* ZnMg₃SeS₃ [Pmm2]: r²SCAN heat of formation -1.44 eV atom⁻¹
* cubic double perovskite strontium aluminum niobate: MACE-MPA-0+D3(BJ) (machine-learned potential) heat of formation -3.21 eV atom⁻¹
* RbNa₂As [Fm3̄m]: r2SCANh theoretical direct gap E_g,dir 1.578 eV
* Mg4SbAs7 [P1]: GGA-PBEsol G_VRH 15.34 GPa, modulus of elasticity (Hill average) 41.09 GPa, maximum zone-centre phonon frequency ω_max of the modelled cell 305.9 cm-1, E_mix (ref. MgSb₂ and MgAs₂, both Pna21) 7.168 meV/atom, ν (Hill average) 0.340, longitudinal acoustic velocity (polycrystalline average) 4.120 km/s
* CsRbAsBr5 [Imm2]: GGA-PBEsol m_h* (harmonic average over directions) 1.902 m0, G_VRH 5.91 GPa, modulus of elasticity (Hill average) 14.93 GPa, maximum zone-centre phonon frequency ω_max of the modelled cell 270.4 cm-1, E_mix (ref. Cs₂AsBr₅ and Rb₂AsBr₅, both I4mm) 1.838 meV/atom, ν (Hill average) 0.264
* Al₃AsTe₂ [C2/m]: BEEF-vdW mean atomic volume 23.1 Å^3/atom
* Be₂SSe [P4̄m2]: PBEsol+D3(BJ) mean atomic volume 15.1 Å^3/atom
* titanium monoarsenide [P6̄m2], -1% biaxial strain in the (0001) plane: TPSS mean density of states in a window of roughly ±0.2 eV centred on E_F 0.604 states/eV per atom, ⟨v_F⟩ 2.841 10⁵ m/s, spin polarization ratio near the Fermi energy -14.32 %, maximum local spin moment 0.560 μ_B, strain energy per atom 2.252 meV/atom, mean in-plane normal stress in the tension-positive convention -1.661 GPa
* SrMn2C2 [I4/mmm]: SCAN mean density of states in a window of roughly ±0.2 eV centred on E_F 0.337 states/eV per atom, spin polarization ratio near the Fermi energy -41.76 %, maximum local spin moment 2.121 μ_B
* A15 trichromium silicide, -3.6% biaxial strain in the (001) plane, other dimensions held: r²SCAN minimum optical phonon frequency ω_min at the Γ point (imaginary modes negative) 239.6 cm-1
* WAu3 [P63/mmc]: GGA-PBEsol minimum optical phonon frequency ω_min at the Γ point (imaginary modes negative) -36.57 cm-1
* Cs₂NaZnF₆ [Fm3̄m]: rMS-RPBEl mean atomic volume 18.6 Å^3/atom